diamond cubic Si, tantalum substitutional, charge -1, 2 unpaired electrons by PBEsol (remark: from a small supercell, whose images affect the defect strongly) => d_Ta–Si (4 nearest Si) 2.47 Å, longitudinal force constant Φ_L(Ta–Si) for the 4 Si atoms nearest to Ta 10.2 eV/Å²